HSE06 run on Zn(NH3)2(NH2)Br in P2_1/c, monoclinic finished: computed band gap Eg = 5.16 eV
HSE06 run on VIrSi in P-6m2, hexagonal finished: computed band gap Eg = 0.00 eV
HSE06 run on PmBi2PuO8 in C2/m, monoclinic (remark: 4f levels left out) finished: computed band gap Eg = 2.07 eV
r2SCAN+rVV10 run on C7H12ClNO6 in P-1 finished: computed band gap Eg = 3.24 eV
HSE06 run on BaMgZnBi2 in P3m1, trigonal finished: computed band gap Eg = 0.00 eV
HSE06 run on Na2TlCu2Cl6 in P-1, triclinic finished: computed band gap Eg = 0.16 eV
HSE06 run on NiMn5O4(BO3)2 in Pmc2_1, orthorhombic finished: computed band gap Eg = 1.50 eV
r2SCAN run on Ti4SnC2Sb in P-6m2, hexagonal finished: computed band gap Eg = 0.00 eV
r2SCAN run on FePd4Cu3 in C2/m finished: computed band gap Eg = 0.00 eV
r2SCAN+rVV10 run on InCr2V2Te8 in Imm2, orthorhombic finished: computed band gap Eg = 0.00 eV
r2SCAN+U run on Np6PuO12 in P-1 finished: computed band gap Eg = 0.00 eV
GW (G₀W₀@r2SCAN) run on LaAl3O6 in C2/c, monoclinic finished: computed band gap Eg = 6.88 eV
GW (G₀W₀@r2SCAN) run on calcium ethanedioate in Pmna, orthorhombic finished: computed band gap Eg = 7.34 eV
r2SCAN run on YTh3O8 in C2/m, monoclinic finished: computed band gap Eg = 0.79 eV
HSE06 run on Y7BCl12 in R-3 finished: computed band gap Eg = 0.00 eV
r2SCAN run on Mn2AgAu8 in C2/m, monoclinic finished: computed band gap Eg = 0.00 eV